- zinc-blende gallium arsenide, substitutional Pt on the Ga site, charge +1, spin 1, about Cs symmetry, nucleus: Ga with 4 As at 2.44 to 2.47 Å, 4.04 Å from the atom with the most spin, mean of 3 alike: DFT-HSE06 (remark: the ground state is unsure; sensitive to the k-mesh) net spin on the atom (in its Voronoi cell) 0.026 electrons, net s spin on the atom (in its PAW sphere) 0.005 electrons, net p spin on the atom (in its PAW sphere) 0.014 electrons, net d spin on the atom (in its PAW sphere) 0.005 electrons
- 4H-silicon carbide, substitutional Os on the Si site, 4H polytype, charge -1, spin 1/2, on the hexagonal site of Si, about Cs symmetry, nucleus: Si with 4 C at 1.85 to 1.90 Å, 3.09 Å from the atom with the most spin, mean of 2 alike: PBEsol on HSE06 geometries net spin on the atom (in its Voronoi cell) 0.041 electrons